Calculated properties

Task: estimate the r2SCAN+D3(BJ) result for N substituting for O (site 2 of 2) in Mg5VO6 [C2/m] (1 in 18) (remark: doubtful: it includes the strain energy of another functional's geometry).
Answer: substitution energy 3.42 eV

Task: estimate the HSE06 result for Mg at the Ca position (Mg_Ca) (8-fold site) in Ca2GaIr2Si [P4mm] (1 of 8 replaced).
Answer: substitution energy 0.51 eV

Q: What does LDA give for Ge at the As position (Ge_As) (site 1 of 2) in As3K2Mo3 [P-6m2] (1 of 12 replaced) (remark: doubtful: it includes the strain energy of another functional's geometry)?
A: The substitution energy is 1.12 eV.

Task: estimate the HSE06 result for Fe at the Rh position (Fe_Rh) (11-fold site) in NbRh5Si [P4/mmm] (1 of 20 replaced) (remark: doubtful: it includes the strain energy of another functional's geometry).
Answer: substitution energy 0.68 eV

Task: estimate the MACE-MPA-0 (machine-learned potential) result for W substituting for Mo in Mo2GaC MAX phase [P63/mmc] (1 in 16).
Answer: substitution energy 0.39 eV

Q: What does HSE06 give for Cl substituting for At in Ca2AgO6At [R3] (1 in 4) (remark: doubtful: it includes the strain energy of another functional's geometry)?
A: The substitution energy is 5.47 eV.

Q: What does r²SCAN give for Pd substituting for Si (12-fold site) in TiSi2 [C2/c] (1 in 20)?
A: The substitution energy is 0.09 eV.

Task: estimate the r²SCAN result for Zr at the Sb position (Zr_Sb) (site 2 of 2) in hexagonal GST-147 (1 of 16 replaced) (remark: doubtful: it includes the strain energy of another functional's geometry).
Answer: substitution energy -1.88 eV